Calculated properties

InBiO₂ (space group P6₃/mmc), (10-10) surface plane, 5.8 Å film by DFT-r2SCAN (remark: doubtful) -> density of states within about 0.2 eV of the Fermi level 0.199 states/eV per atom
V₂Al₃ (space group C2/m) by v2-sregTM -> calculated band gap 0.00 eV
bcc Nb by DFT-PBEsol -> bulk modulus 184 GPa; vs measured: bulk modulus = 168 GPa (adiabatic)
Pb₄SnSeTe₄ (space group R-3m), (11-20) surface plane, 9.0 Å film by DFT (LDA) (remark: doubtful: it includes the strain energy of another functional's geometry) -> surface energy 0.41 J/m2